First-principles data

* Ag$_3$Mg$_2$In$_3$S$_8$ (No. 166), (01$\bar{1}$2) slab: r2SCAN surface energy γ 0.39 J/m2
* Mg2Re4Si5 (Ibam), (101) surface: r2SCAN surface energy γ 1.74 J/m2
* Gd$_6$WO$_{12}$ (No. 148), (21$\bar{3}$1) slab: r2SCAN surface energy γ 0.95 J/m2
* AgCu2Sc3Se6 (P31m), (0001) surface: r2SCAN surface energy γ 0.31 J/m2
* WO$_3$ (No. 9), (110) slab: r2SCAN surface energy γ 0.63 J/m2
* KSbP$_2$S$_6$ (No. 4), (001) slab: r2SCAN surface energy γ 0.18 J/m2
* Ge$_5$Te$_4$Se (No. 160), (10$\bar{1}$4) slab: r²SCAN+rVV10 surface energy γ 0.46 J/m2
* pyrochlore-type Sc$_2$Si$_2$O$_7$, (110) slab: r²SCAN+rVV10 (remark: may be polar) surface energy γ 2.13 J/m2
* In$_3$SbSe$_2$ (No. 139), (001) slab: r²SCAN+rVV10 surface energy γ 0.48 J/m2
* ZnSb$_2$ (No. 122), (112) slab: r²SCAN+rVV10 surface energy γ 0.49 J/m2
* CsHg$_2$Cl$_5$ (No. 11), (023) slab: r²SCAN+rVV10 surface energy γ 0.20 J/m2
* BaAu$_2$SiTe$_4$ (No. 23), (010) slab: r²SCAN+rVV10 surface energy γ 0.29 J/m2
* half-Heusler ScPdBi, (331) slab: r2SCAN (remark: may be polar) surface energy γ 1.27 J/m2
* Ca3LaHfTaO9 (P21/c), (11-2) surface: r2SCAN surface energy γ 1.28 J/m2
* patronite VS$_4$ (No. 15), (011) slab: r2SCAN surface energy γ 0.04 J/m2
* La4Ir2Sn3Ge2 (C2/m), (20-1) surface: r2SCAN surface energy γ 0.66 J/m2
* WMoSi$_4$ (No. 123), (001) slab: r2SCAN surface energy γ 2.58 J/m2
* MgBeSi$_2$As$_4$ (No. 82), (110) slab: r2SCAN surface energy γ 0.79 J/m2
* BiNbO4 (C2/c), (010) surface: r2SCAN surface energy γ 0.49 J/m2
* Nb3Bi2 (R-3m), (0001) surface: r2SCAN surface energy γ 0.51 J/m2
* TiSe$_7$ (No. 11), (20$\bar{5}$) slab: r²SCAN+D4 surface energy γ 0.21 J/m2
* D019 Ti3In (P63/mmc), (10-10) surface: r2SCAN surface energy γ 1.80 J/m2
* CdAs$_2$ (No. 98), (211) slab: r²SCAN+rVV10 (remark: may be polar) surface energy γ 0.79 J/m2
* beta-TeO$_3$, (01$\bar{1}$5) slab: r2SCAN surface energy γ 1.56 J/m2
* Li$_3$NiIr$_5$Zn (No. 8), (40$\bar{1}$) slab, spin-unpolarized: r2SCAN surface energy γ 1.94 J/m2
* Rb3TbF6 (I4/mmm), (110) face: r2SCAN (remark: perhaps lowered by a distortion) surface energy γ 0.10 J/m2
* Zn$_4$In$_2$Te$_5$ (No. 141), (103) slab: r²SCAN+rVV10 surface energy γ 0.38 J/m2
* HfTa$_2$Sb (No. 131), (102) slab: r2SCAN surface energy γ 1.73 J/m2
* Li$_4$Ca(O$_2$)$_3$ (No. 188), (0001) slab: r²SCAN+rVV10 (remark: may be polar) surface energy γ 1.74 J/m2
* MgIn (Fd-3m), (331) surface: r2SCAN surface energy γ 0.60 J/m2
* Ni$_3$Ge$_4$ (No. 12), (20$\bar{1}$) slab, spin-unpolarized: r2SCAN surface energy γ 1.22 J/m2
* GdCr$_2$SbO$_6$ (No. 7), (010) slab: r2SCAN surface energy γ 1.04 J/m2